DFT results

Au2BeAl (space group P21, no. 4) was studied in DFT-PBE, where its crystallographic density D_x equals 11.84 g/cc, its ΔE vs. competing phases equals 47 meV/atom, its E_coh equals 3.54 eV/atom and its electronic DOS g(E_F) equals 0.21 per eV per atom.